crystal; symmetry; functional; remark; result
Sr2RhCoN; P4/mmm; MS0; doubtful: the cell isn't fully relaxed; "density of states within about 0.2 eV of the Fermi energy 0.501 states/eV per atom; spin polarization ratio near the Fermi energy -15.98 %; largest local magnetic moment (spin contribution) 2.072 μ_B"
C2H9N5O7; P-1; DFT-r2SCAN; doubtful: it includes the strain energy of another functional's geometry; heat of formation -0.26 eV per atom